Computed values

crystal & system & method & net atomic charge of Pd from Bader analysis, defect charge state +1 [e] & net atomic charge of Pd from Bader analysis, defect charge state 0 [e] & net atomic charge of Pd from Bader analysis, defect charge state -1 [e] & net atomic charge of Pd from Bader analysis, defect charge state -2 [e] & net atomic charge of Pd from Bader analysis, defect charge state -3 [e] \\
\hline
rhombohedral lanthanum aluminium oxide & Pd at the La position (PdLa) & DFT (r2SCAN) & 1.35 & 1.16 & 0.96 & 0.61 & 0.11 \\